Simulation summary

| Formula | Symmetry | System | Theory | Result | experiment |
|---|---|---|---|---|---|
| rhombohedral Hf8BN3O4 | R-3m | - | MACE-MPA-0 (machine-learned potential) | Voigt–Reuss–Hill shear modulus 89.33 GPa; Young's modulus (Voigt–Reuss–Hill average) 235.3 GPa; C11 336.4 GPa; C12 156.5 GPa; C13 155.5 GPa; C33 321.5 GPa | - |
| orthorhombic AgAl3 intermetallic | Cmmm | palladium on the silver site, substituted fraction x = 1/8 | DFT-r2SCAN | mean density of states in a window of roughly ±0.4 eV centred on EF 0.350 states/eV per atom | - |
| (001) m-zirconium dioxide surface | - | thickness t = 7.8 Å | PET-OMat-S (machine-learned potential) | surface energy γ 1.16 J m⁻² | ZrO2 (monoclinic, P21/c): mean surface energy 1.9 J/m² (surface enthalpy, derived from experimental data) |
| 2H-tin disulfide | P-3m1 | 2D sheet, 3 ML | PBE+D3 | E_vac − E_VBM 6.80 eV | SnS2 (P-3m1): ionisation energy 6.44 eV (single crystal, 300 K, slight surface contamination, possible band bending, XPS) |
| trigonal indium gallium phosphide (InGaP2) | P3m1 | - | DFT-PBEsol | cell volume per atom 22.7 Å³ per atom | - |
| orthorhombic hafnium iridium platinum silicide (Hf2IrPtSi2) | Pmc21 | neutral silicon-on-iridium antisite, 24-atom supercell | DFT-r2SCAN | mean density of states in a window of roughly ±0.4 eV centred on EF 0.360 states/eV per atom | - |
| hexagonal tungsten molybdenum sulfide (WMo3S8) | P-6m2 | antimony on the tungsten site, substituted fraction x = 1/4 | PBE+D3(BJ) | substitution energy E_sub 5.70 eV | - |
| orthorhombic HZO (HfZrO4) | Pmmn | (010) slab, thickness t = 3.6 Å | DFT-PBE | calculated Eg (direct) 3.784 eV | - |
| 1T-HfS2 | P-3m1 | Lu substituting for Hf, under +3% of biaxial strain in the (0001) plane, 1 in 9 | PBE+D3(BJ) | cell length a 3.706 Å; lattice parameter c 5.629 Å; mean dopant-site bond length (CN = 6) 2.656 Å; lattice volume change on a per-atom basis -1.750 % | - |
| A15 trimolybdenum silicide | - | tungsten on the molybdenum site, 16.7% W doping | DFT-r2SCAN | mean density of states in a window of roughly ±0.4 eV centred on EF 0.447 states/eV per atom | - |
| tetragonal yttrium oxychloride (YOCl) | P4/nmm | (101) slab, thickness t = 6.6 Å | HSE06@PBE | E_vac − E_VBM 7.55 eV | - |
| rhombohedral aluminum gallium oxide (Al3GaO6) | R3 | titanium on the gallium site, substituted fraction x = 1/4 | DFT-PBEsol | cell length a 4.844 Å; lattice parameter c 13.15 Å; mean dopant-site bond length (CN = 6) 2.034 Å; lattice volume change on a per-atom basis 0.675 % | - |
| cubic magnesium oxide (MgO) | Fm-3m | (110) slab, thickness t = 13.4 Å | HSE06@PBE | calculated Eg (direct) 3.729 eV | bulk MgO (Fm-3m): band gap 7.8 eV (direct) |
| MgSn2O5 | Cmcm | - | DFT-PBEsol | calculated Eg (direct) 2.107 eV | - |
| MoGe2 | Pnma | (100) surface, 12.6 Å film | DFT-PBEsol | average nearest-neighbor distance 2.574 Å; slab thickness between the outermost nuclei 11.62 Å; shortest interatomic distance d_min 2.539 Å | - |
| Ti2TaNbRu4 | P4/mmm | neutral Nb vacancy, 32-atom cell | DFT-PBE | mean radial shift ⟨Δr⟩ of the defect's first neighbours (negative if inward) -0.007 Å; displacement d_max of the most displaced host atom 0.096 Å | - |
| AlFe2O4 spinel | - | - | DFT-r2SCAN | total magnetic moment per atom 1.29 μ_B/atom | - |
| hexagonal indium monotelluride (InTe) | P63/mmc | 2D sheet, 3 ML | DFT (LDA) | electron affinity 4.57 eV | - |
| WSiO4 | I41md | (110) surface, 8.7 Å film | DFT-PBEsol | average nearest-neighbor distance 1.738 Å; slab thickness between the outermost nuclei 8.371 Å; shortest interatomic distance d_min 1.619 Å | - |
| monoclinic GeSi2N4 | Cc | oxygen on the nitrogen site (site 4 of 4), substituted fraction x = 1/16 | DFT-PBEsol | cell length a 6.547 Å; unit-cell parameter b 9.388 Å; lattice parameter c 5.699 Å; mean dopant-site bond length (CN = 3) 1.861 Å; lattice volume change on a per-atom basis 1.199 % | - |
| Au2O3 | Fdd2 | (010) surface, 13.0 Å film | DFT-PBEsol | electron affinity 5.98 eV | - |
| tetragonal PtNiCuAl3 intermetallic | I4/mmm | - | DFT-PBEsol | cell length a 4.143 Å; lattice parameter c 18.18 Å | - |
| Cr3Si-type triniobium aluminide | - | - | PW91 | mean density of states in a window of roughly ±0.4 eV centred on EF 1.319 states/eV per atom | - |
| (001) rock-salt tantalum carbide surface | Fm-3m | thickness t = 6.7 Å | DFT-PBEsol | surface energy γ 1.82 J m⁻² | TaC (phase not stated): mean surface energy 1.29 J/m² (1373 K) |
| CuPt-ordered Ga2AsSb | - | - | MACE-MPA-0 (machine-learned potential) | cell volume per atom 26.8 Å³ per atom | - |
| trigonal Mg4AsBr3Cl2 | P31m | neutral bromine-on-chlorine antisite, 30-atom supercell | DFT-PBEsol | calculated largest eigenvalue gap in the neighborhood of the Fermi level 1.982 eV; calculated energy gap between occupied and unoccupied states 1.982 eV | - |
| ilmenite CdSnO3 | R-3 | (0001) surface, 5.0 Å film | DFT-PBEsol | average nearest-neighbor distance 2.084 Å; slab thickness between the outermost nuclei 3.158 Å; shortest interatomic distance d_min 2.077 Å | - |
| HfSTe | P63mc | - | optB86b-vdW | calculated energy gap 0.00 eV | - |
| monoclinic lithium chromium sulfide (LiCrS2) | C2/m | neutral chromium vacancy, 32-atom host supercell, chemical potentials taken from the elemental phases | DFT-PBEsol | E_f 3.74 eV | - |
| orthorhombic Na9SbP2 | Immm | - | DFT-r2SCAN | hole effective mass mh* harmonically averaged over directions 0.349 m_e | - |
| BaZnOS | Cmcm | (100) surface, 3.9 Å film | HSEsol | E_vac − E_VBM 5.65 eV | - |
| cubic cerium dialuminide (CeAl2) | Fd-3m | neutral aluminum vacancy, Al-rich limit, 24-atom supercell | PET-OMat-S (machine-learned potential) | E_f 1.73 eV | - |